Computed values

S solute in Ni at 550 K by r2SCAN -> free energy of segregation to grain boundaries -1.276 eV, segregation energy at the deepest site -1.672 eV, volume added per dissolved atom 1.846 Å³
Na as an interstitial at the interface of SiO2 on Si(110), abrupt model, 1.59×10¹⁴ per cm² by HSE06 (remark: energies inside the insulator are largely the cost of charging the slab; a lone dopant may differ; an idealized interface; this method failed its lab check) -> energy relative to the main interface site (as an interstitial, in the interior of Si) 2.46 eV, energy relative to the main interface site (as an interstitial, in the interface) -0.01 eV, energy relative to the main interface site (in place of O, in the interface) -0.04 eV
hexagonal Sc5Si3 (0001) covered by cubic Co2MnSi (111) by r2SCAN+rVV10 -> work of separation 3.96 J/m², shortest distance across 2.21 Å, contact potential -0.29 eV
SiO2 (001) [P41212] covered by ferroelectric orthorhombic HfO2 (100) by r2SCAN+rVV10 -> shortest distance across 1.63 Å, interface dipole -0.40 eV